| Formula | System | Functional | Remark | Solution energy of N taking up HF and NH3 and giving off H2O [eV per N] | Vacuum-level offset of the doped film minus that of the undoped film (dopant-side face relative to the opposite face) [eV] |
|---|---|---|---|---|---|
| free-standing ZrO2 slab (parent phase: monoclinic P21/c, orientation: (001), cation layers: 6) | 2×1 cell, bare, doped with 1 N for O and 1 F for O per 54 Å² cell, dopants in the second cation layer | LDA on r²SCAN+rVV10 geometries | not checked against measurements | 1.676 | -0.01 |